Computed values

CHCHNH₂* → CHCHNH* + H* on Co/Si-terminated CoSi₂(110); optB88-vdW//rev-vdW-DF2 (remark: the same calculation in rev-vdW-DF2 missed its lab check); activation barrier from the adsorbed reactant 0.94 eV
SiH₃SiH₂SiH₂ adsorbed on the CH₃-precovered Si-terminated NbSi₂(10-12) surface (7.8 CH₃/nm²), supercell area of 1.53 nm²; r2SCAN+rVV10//rev-vdW-DF2 (remark: the same calculation in rev-vdW-DF2 missed its lab check on clean surfaces; the surface itself rearranges; an adsorbed state may be short-lived; may include a further rebuilding of the surface); formation energy (against SiH4(g) and H2(g)) 0.07 eV; change in adsorption energy from the clean surface (positive if weaker) 1.82 eV
gaseous W(CO)4(NH3), name: amminetetracarbonyltungsten; G0W0@ωB97X-D3(BJ)//ωB97X-D3(BJ) (remark: not checked against measurements); binding energy of occupied level 1 (counted from the highest, with levels of like energy grouped) 7.3 eV; binding energy of occupied level 2 (counted from the highest, with levels of like energy grouped) 7.5 eV; binding energy of occupied level 3 (counted from the highest, with levels of like energy grouped) 13.2 eV; binding energy of occupied level 4 (counted from the highest, with levels of like energy grouped) 13.4 eV; binding energy of occupied level 5 (counted from the highest, with levels of like energy grouped) 13.8 eV; binding energy of occupied level 6 (counted from the highest, with levels of like energy grouped) 14.1 eV
MgO [Fm-3m], Ti on Mg's site next to interstitial H, charge -1, spin 1, about C3v symmetry, nucleus: Ti with 1 H at 1.69 Å and 6 O at 2.23 to 2.25 Å, part of the defect and with the most spin; HSE06 (remark: transition-metal guests' couplings missed their lab check; much of the isotropic part may be the PAW potential's error; the orbital term is left out, and may be large); principal ⁴⁷Ti hyperfine value (smallest in size) 35.5 MHz; principal ⁴⁷Ti hyperfine value (middle in size) 35.5 MHz; principal ⁴⁷Ti hyperfine value (largest in size) 48.0 MHz; core-polarization part of the isotropic ⁴⁷Ti hyperfine coupling 48.7 MHz
hydroxylated monoclinic HfO₂ (001) facet with 7.6 μ-OH groups per nm², surface Hf atom (bonded to 6 O, and to C of the adsorbate; 1.1 Å below the adsorbate-free surface's top heavy atom) beside intact adsorbed CO, coverage 0.95 × 10¹⁴ cm⁻²; r2SCAN ΔSCF on r2SCAN+rVV10 geometries (remark: its lab check passed, but had no case like this; its calibration, in a metal, may not carry over; less sure for a transition metal in a compound); core-level Hf 4f7/2 binding energy (from the vacuum level of the adsorbate-free surface, calibrated to one measured line) 21.44 eV
aqueous cleavage of the Si-O bond of Si(OSi(OH)3)F2-OSi(OH)3 (a cluster model of SiO2) by H3PO4, with 3 extra explicit water molecules and 1 M etchant, via an associative route; ωB97M-V/SMD//B3LYP-D4 (remark: this method missed its lab check); Gibbs energy of the reactant complex relative to the separated reactants (25 °C) 9.8 kJ/mol; Gibbs energy of the intermediate relative to the separated reactants (adduct, 25 °C) 8.9 kJ/mol
amorphous 4:1:1 indium-gallium-zinc oxide, O atom (bonded to 3 In at 2.07 to 2.14 Å), defect-free, melt-quenched sample 7; HSE06 on r2SCAN geometries (remark: such values missed their lab check; a learned potential made the glass); quadrupole coupling C_Q of ¹⁷O 4.47 MHz
SiC [F-43m], Mg on Si's site at the perfect screw dislocation, Burgers vector 1/2⟨110⟩, line along ⟨110⟩, core structure: glide set, reconstructed with a double period, one defect per 12.3 Å of line; HSE06 on r2SCAN geometries (remark: the same calculation in r2SCAN missed its lab check in Si); binding energy to the dislocation (positive if they attract, Fermi level at mid-gap, charge 0 at the core and -1 in the bulk) 1.98 eV; binding energy to the dislocation (positive if they attract, charge 0) 2.30 eV; binding energy to the dislocation (positive if they attract, charge -1) 1.91 eV; binding energy to the dislocation (positive if they attract, charge -2) 1.27 eV
amorphous sp²-bonded BN, reaction B-N + HBr → B-Br + H-N of one molecule with one B-N bond, at one 1.48 Å bond picked as typical, with the attacked B bonded to 3 N, and the leaving N to 3 B at angles of 105° and 108° to the bond; transition-state theory on r2SCAN+rVV10 (remark: not checked against measurements; the glass is a bond-switching model; the highest of 3 saddles; rough, as the saddle's unstable mode wasn't resolved; no tunnelling or back reaction); log10 of the prefactor in s⁻¹ (including the zero-point term, 900 °C) 11.9
β-gallium oxide, C_{O}–V_{O}, charge -1, spin 1/2, on the O site with 3 Ga at a mean 1.91 Å and the O site with 4 Ga at a mean 2.01 Å, about Cs symmetry, nucleus: C with 4 Ga at 1.93 to 1.96 Å, part of the defect, 4.1 Å from the atom with the most spin; r2SCAN on HSE06 geometries (remark: this charge is never the stable one); net spin on the atom (in its Voronoi cell) 0.059 electrons
amorphous SiO2 with 4.1 OH per nm², reaction O-H* + O-Sn(OH)3* → (O)2Sn(OH)2* + H2O (condensation; following O-H* + SnCl4 → O-SnCl3* + HCl and then O-SnCl3* + H2O → O-SnCl2(OH)* + HCl and then O-SnCl2(OH)* + H2O → O-SnCl(OH)2* + HCl and then O-SnCl(OH)2* + H2O → O-Sn(OH)3* + HCl; the grafted Sn is bonded to one O and one OH of the surface), 1.45 nm² cell; r2SCAN+rVV10 (remark: not checked against measurements; one patch of a glass that a learned potential made); reaction energy (to the separated products) 0.58 eV; reaction energy (to the adsorbed products, before desorption) -0.34 eV; desorption energy of the gaseous product 0.92 eV
bare Mo(110), band of the antisymmetric C-H stretch of CH3 bonded to C (mixed with the C-H stretch of CH bonded to two C and two Mo; one mode per cell) at the reacting site after the step Pt(MeCp)Me3 → Pt(MeCp)Me2* + Me*, 1.1 nm² cell; rev-vdW-DF2 (remark: not checked against measurements; other bonds also changed, which the equation doesn't show; the product may have lower forms); infrared intensity (per cell, field normal to the surface) 0.2 km/mol
amorphous 2:1:3 indium-gallium-zinc oxide, O atom (bonded to 4 In; 2.99 Å from the defect) at interstitial H (charge +1; as a hydroxyl; nearest metals Zn at 2.5 Å, Zn at 2.5 Å, Zn at 2.6 Å, In at 2.7 Å and In at 3.2 Å); r²SCAN (remark: such values missed their lab check; a learned potential made the glass; includes a lasting rearrangement of the glass); quadrupole coupling C_Q of ¹⁷O 2.68 MHz; field-gradient asymmetry η 0.14
2H-molybdenum disulfide [P6₃/mmc], W_{Mo}–V_{S}, 2H polytype, at the measured lattice, charge 0, atom: W with 5 S at 2.36 to 2.39 Å, part of the defect; HSE06 ΔSCF on r2SCAN geometries (remark: such values missed their lab check, which had only other elements); core-level W 4f binding-energy shift (relative to W on Mo's site at charge 0) -0.08 eV
dissociation of adsorbed Si(CH₃)₂ into adsorbed SiCH₃ and CH₃ on Al/Cu-terminated η2-CuAl(001) (axis setting b < c < a); harmonic transition-state theory on r2SCAN+rVV10//rev-vdW-DF2 (remark: the same calculation in rev-vdW-DF2 missed its lab check on barriers); log10 of the forward rate constant in s⁻¹ (200 °C) 5.7; log10 of the forward rate constant in s⁻¹ (300 °C) 6.9; log10 of the forward rate constant in s⁻¹ (400 °C) 7.8; log10 of the backward rate constant in s⁻¹ (300 °C, per site at unit coverages) 2.5
hydroxylated anatase TiO₂(001) surface with a terminal OH density of 4.7 nm⁻², reaction OH* + H2O2 → OOH* + H2O (surface group's replacement), 1.28 nm² supercell; transition-state theory on HSE06-D3(BJ)//r2SCAN+rVV10 (remark: not checked against measurements; a higher saddle may lie on the way; the products lie above the transition state); log10 of the rate of crossing the barrier in s⁻¹ (from the gas at 1 Torr, per free site, 100 °C) -0.3; log10 of the rate of crossing the barrier in s⁻¹ (from the gas at 1 Torr, per free site, 200 °C) -0.1; log10 of the rate of crossing the barrier in s⁻¹ (from the gas at 1 Torr, per free site, 300 °C) 0.1; log10 of the rate of crossing the barrier in s⁻¹ (from the gas at 1 Torr, per free site, 400 °C) 0.3; log10 of the rate constant of crossing the barrier in s⁻¹ (from the adsorbed state, 100 °C) 1.6; log10 of the rate constant of crossing the barrier in s⁻¹ (from the adsorbed state, 200 °C) 4.0
fully passivated Ge(100)-2×1 with one SH on each dimer atom along one side of the row and one H on each along the other, those unreacted Ge-H bonds that were held in place (4 per cell) around the step S-H* + Hf(NMe2)4 → S-Hf(NMe2)3* + HNMe2, 1.3 nm² surface cell; finite-field PBEsol (remark: not checked against measurements; each bond is taken as a local mode); summed infrared intensity of their stretches (before the step, field normal to the surface) 36 km/mol
a Si dangling bond (backed by two Si and one O) near the interface of HfO2/SiO2 on Si(001) (model 2), 0.5 Å into the Si from interface 1, the upper (001) face of Si against SiO2, total charge 0, reaction: Si• + HF → Si-F + H; r2SCAN + harmonic transition-state theory (remark: one path at one site in one model; the released atom ends up bonded, not free; only H's modes are counted, with one too many at the saddle; no tunnelling; not checked against measurements); kinetic isotope effect on the reverse rate, hydrogen over deuterium (at 125 °C) 1.3; kinetic isotope effect on the reverse rate, hydrogen over deuterium (at 400 °C) 1.1
CH3OH adsorbed on Ir(100); rev-vdW-DF2; zero-point energy change on adsorption 0.05 eV; net Bader charge on the adsorbate 0.10 e; work function change on adsorption (one adsorbate per 1.19 nm²) -0.79 eV; highest harmonic wavenumber of the adsorbate 3503 cm-1
aqueous-phase water attack that cleaves the Si-C bond of a low-k carbon-doped oxide model (the Si(OH)₃-CH₃ cluster), cluster + 6 explicit waters, pure water medium, dissociative; ωB97M-V/SMD//B3LYP-D4 (remark: this method missed its lab check; the change with temperature is unreliable); Gibbs energy barrier at 80 °C (largest rise from the reactants or any minimum reached first) 208.3 kJ/mol; log10 of the Eyring rate per bond in s⁻¹ (80 °C, in pure water) -17.9; Gibbs energy barrier at 160 °C (largest rise from the reactants or any minimum reached first) 223.8 kJ/mol; log10 of the Eyring rate per bond in s⁻¹ (160 °C, in pure water) -14.0
cubic yttrium oxide [Ia-3], Ni_{Y}, charge -2, spin 1/2, on the Y site with 6 O at a mean 2.28 Å, about C1 symmetry, nucleus: Y with 6 O at 2.22 to 2.33 Å, 3.24 Å from the atom with the most spin; DD-PBE0 on HSE06 geometries (remark: hardly checked against measurements for such a metal; the isotropic part lacks core polarization); isotropic ⁸⁹Y hyperfine coupling a 3.35 MHz; axial ⁸⁹Y hyperfine coupling b (A∥ = a + 2b) 0.18 MHz
near-interface Zn_Si in a-SiO₂/a-InGaZnO₄ (model 2), site in the amorphous SiO₂ film, 5.7 Å off interface 2, CN = 4 (O); TASK (remark: one site in one model; shallow levels aren't counted); stable charge with the Fermi level at the VBM of amorphous InGaZnO4 0.00 e; stable charge with the Fermi level at the CBM of amorphous InGaZnO4 -2 e
gas-phase ion-pair formation e⁻ + Co(acac)(C4H6) → Co(C4H6)⁺ + acac⁻ + e⁻, acac: acetylacetonato, ligand: butadiene; ωB97M-V//ωB97X-D3(BJ) (remark: not checked against measurements; spin-contaminated); thermochemical threshold energy at 0 K 7.85 eV
antiferrodistortive strontium titanate, Rh_{Ti}, M_tot = 1 μ_B at q = 0, M_tot = 0 μ_B at q = -1; r2SCAN + one-dimensional multiphonon theory with HSE06 coupling (remark: the carrier changes its orbital on the way; depends on the cell's size; may include a distortion of the host itself; such values missed their lab check badly, and real capture can be far faster); direct multiphonon capture cross-section at 300 K (electron capture at charge 0) 8.9e-18 cm²
the reaction HCl* → Cl* + H* on Ru/Si-terminated CsCl-type RuSi(110) precovered with 3.1 Cl per nm², 0.97 nm² cell; harmonic transition-state theory on rev-vdW-DF2 (remark: this method missed its lab check on clean surfaces' barriers; any barrier to entering the layer is left out); log10 of the reaction probability per collision from the gas (300 °C, if the layer doesn't block it) -0.3
OH/H-terminated GaN(10-10) (OH on every top Ga, H on every top N) with 2.0 OH nm⁻² exchanged for Cl, 0.99 nm² supercell; r2SCAN+rVV10 (remark: from a provisional projection); mean ICOHP of the intact back bonds to N before the modification (surface Ga bonded to 1 Cl of the added atoms) -5.52 eV; mean ICOHP of the intact back bonds to N after the modification (surface Ga bonded to 1 Cl of the added atoms) -5.55 eV
Al₃Ir [P6₃/mmc], isolated 1.94 nm thick (10-10) slab, 16 atomic layers, symmetric Al termination; PBEsol on rescaled r2SCAN geometries (remark: partly reconstructed from the ideal cut); density of states at the Fermi level 0.198 states/(eV atom)
CuAu-I ordered In₀.₅Ga₀.₅As [P-4m2], Sn_{In}–Hᵢ, In and Ga in alternate (001) planes (the real alloy is mostly random), charge 0, atom: As with 2 Ga at 2.48 to 2.50 Å, 1 Sn at 2.61 Å and 1 In at 2.64 Å, 2.6 Å from the defect; r²SCAN; Bader charge of As (ground state) -0.67 e; change in the Bader charge of As (from the perfect crystal) 0.02 e
Si(001)-(2×1) with all other surface sites capped by H, reaction SiH2I2(g) → SiH2I* + I* (dissociative adsorption) at neighbouring atoms of two dimers in one row (bare Si and bare Si), 2.36 nm² supercell; HSE06-D3(BJ)//r2SCAN+rVV10 (remark: not checked against measurements); adsorption energy before reaction (negative if bound) -0.83 eV; reaction energy (from the separated reactants to the product) -3.20 eV
TiC [Fm-3m], dissolved Sb, rich limits set by the pure elements or spontaneous vacancies, ignoring other compounds; RPBE on r2SCAN geometries (remark: the same calculation in r2SCAN missed its lab check); equilibrium activation energy of diffusion by C vacancies, from its most stable site (Ti-rich) 2.74 eV; equilibrium activation energy of diffusion by C vacancies, from its most stable site (C-rich) 4.24 eV
aluminum nitride (AlN) [P6₃mc], gallium on the aluminum site at the undissociated basal-plane screw dislocation, Burgers vector 1/3⟨11-20⟩, line along ⟨11-20⟩, core structure: shuffle set, in the middle of a six-membered ring, one defect per 12.4 Å of line; r²SCAN; distance from Ga to its nearest atom (in the bulk, charge 0) 1.94 Å; Löwdin charge of Ga (in the bulk, charge 0) 0.85 e; relaxation volume (in the bulk, charge 0) 1.9 Å³
amorphous HfO2 on monolayer WSe2, O atom (bonded to 1 H at 0.97 Å and 3 Hf at 2.10 to 2.67 Å; bonded to the added H; 2.7 Å into the amorphous HfO2 from the interface) at interstitial H (charge +1; 1.7 Å into the amorphous HfO2 from the interface) in a stack; PBEsol ΔSCF on HSE06+D3(BJ) geometries (remark: atoms' shifts narrowly missed their lab check; one small model of the interface; includes a wider rearrangement of the stack); core-level O 1s binding-energy shift (relative to the mean line inside the amorphous HfO2 without the defect) 1.68 eV; initial-state part of the O 1s shift (relative to the mean line inside the amorphous HfO2 without the defect) 1.01 eV; final-state (screening) part of the O 1s shift (relative to the mean line inside the amorphous HfO2 without the defect) 0.67 eV